| Compound | Symmetry | Theory | Remark | Formation energy from the elements [eV/atom] |
|---|---|---|---|---|
| MgAgF4 | P21/c | SevenNet-0 (machine-learned potential) | - | -2.27 |
| W2PtPd3 | Pmm2 | HSE06 | doubtful: it includes the strain energy of another functional's geometry | -0.19 |
| La3AlTl3Sn2 | Cm | optB88-vdW | doubtful: it includes the strain energy of another functional's geometry | -0.45 |
| NbRuNiAl | F-43m | BLYP | doubtful: it includes the strain energy of another functional's geometry | -0.44 |